Calculated properties

At the HSE06 level, a Si dangling bond (backed by two Ge and one O) near the interface of HfO2/SiO2 on Si0.75Ge0.25(001) strained to Si (0.4 Å into the Si0.75Ge0.25 from interface 4, the lower (001) face of Si0.75Ge0.25 against SiO2, total charge 0, reaction: Si-H + HF → Si-F + H2) (remark: one path at one site in one model; an end point may not be fully relaxed; not checked against measurements) shows a transition-state energy relative to the isolated neutral passivated site and gas-phase HF of 1.30 eV and a reaction energy referenced to isolated reactants, with the products fully separated of -1.17 eV.

At the r2SCAN level, an undercoordinated Si atom with three O neighbours near the interface in model 3 of SiO$_{2}$ on Si(001) (3.6 Å into the amorphous SiO2 from interface 2, total charge 0, reaction: Si-H + HF → Si-F + H2) (remark: one path at one site in one model; more than one step, with one saddle converged; not checked against measurements) shows a transition-state energy relative to the isolated neutral passivated site and gas-phase HF of 1.16 eV.

According to r2SCAN, an As DB (AsGaIn back-bonded) near Al$_{2}$O$_{3}$/In$_{0.5}$Ga$_{0.5}$As(001) with As termination (1.3 Å into the In0.5Ga0.5As from interface 1, the upper As-terminated (001) face of In0.5Ga0.5As against Al2O3, total charge 0, reaction: As-H + HF → As-F + H2) (remark: one path at one site in one model; an end point may not be fully relaxed; more than one step, with one saddle converged; not checked against measurements) has a transition-state energy relative to the isolated neutral passivated site and gas-phase HF of 1.20 eV.

At the HSE06 level, a Ga dangling bond (backed by two As and one O) near the interface of Al2O3 on Ga-terminated GaAs(001) (0.8 Å into the GaAs from interface 1, the upper cation-terminated (001) face of GaAs against Al2O3, total charge 0, reaction: Ga-H + HF → Ga-F + H2) (remark: one path at one site in one model; a doubtful saddle; no saddle lies above both ends; not checked against measurements) shows a transition-state energy relative to the isolated neutral passivated site and gas-phase HF of 0.94 eV.

At the RPBE level, a three-N-backed Al dangling-bond trap near Si$_{3}$N$_{4}$ on polar-face Al$_{0.25}$Ga$_{0.75}$N (0.7 Å into the Al0.25Ga0.75N from interface 1, the metal face, (0001), of Al0.25Ga0.75N against Si3N4, total charge 0, reaction: among the atoms of Al-H + HF, a step that breaks Al-H and N-H and forms H-H) (remark: one path at one site in one model; a more direct path may be much lower; not checked against measurements) shows a transition-state energy relative to the isolated neutral passivated site and gas-phase HF of 0.05 eV.